Calculated properties

crystal; symmetry; theory; remark; result
Hf2Ta2Al3; P6/mmm, #191; DFT (PBEsol); -; "elastic constant C33 242.5 GPa; elastic constant C44 62.14 GPa; Poisson's ratio (Voigt–Reuss–Hill average) 0.261; longitudinal sound speed in the polycrystalline material 4.898 km/s; S-wave velocity of the polycrystalline material 2.787 km/s; elastic Debye temperature θ_D 356.2 K"
Cd6Te5Se; P31m, #157; MS2; doubtful: it includes the strain energy of another functional's geometry; heat of formation -0.42 eV/atom
Ba2AlTaO6; Fm-3m, #225; r2SCAN+rVV10; -; mean atomic volume 12.6 Å3/atom
TiCuAl; P63/mmc, #194; DFT (PBEsol); without LO-TO splitting; maximum zone-center phonon frequency (no LO-TO splitting) 360 cm-1